DFT results

| crystal | system | functional | remark | C 1s core-level shift relative to C bonded to 3 H and N in gas-phase ZrCp(NMe2)3 [eV] | initial-state part of the C 1s shift (relative to C bonded to 3 H and N in gaseous ZrCp(NMe2)3) [eV] | C 1s CLS, final-state part, vs. C bonded to 3 H and N in ZrCp(NMe2)3(g) [eV] |
|---|---|---|---|---|---|---|
| (-111) face of monoclinic-phase HfO2 hydroxylated to 2.3 terminal and 2.3 bridging OH nm⁻² with 2.3 coadsorbed H2O nm⁻² | C atom (in C9H17N2Zr; bonded to 3 H and N; one of 4 alike) of the adsorbed product of the step O-H* + ZrCp(NMe2)3 → O-Zr(C5H5)(NMe2)2* + HNMe2, θ = 0.76 nm⁻² | r²SCAN ΔSCF on r²SCAN+rVV10 geometries | not checked against measurements; the product may have lower forms | -0.77 | 0.17 | -0.94 |